Calculated properties

Q: What does r²SCAN give for W$_{2}$Co$_{3}$Pt$_{4}$ in C2/m, No. 12 (remark: doubtful)?
A: The E$_{f}$ is -0.2 eV per atom.

Task: estimate the rVV10 result for ZrSn$_{2}$S$_{5}$Se in Cm, No. 8.
Answer: E$_{f}$ -0.8 eV per atom

Q: What does GGA-PBEsol give for HfTiPdCu in P4mm, No. 99?
A: The E$_{f}$ is -0.4 eV per atom.

Task: estimate the BEEF-vdW result for Cu$_{8}$In in I4/mmm, No. 139 (remark: doubtful: it includes the strain energy of another functional's geometry).
Answer: E$_{f}$ 0.0 eV per atom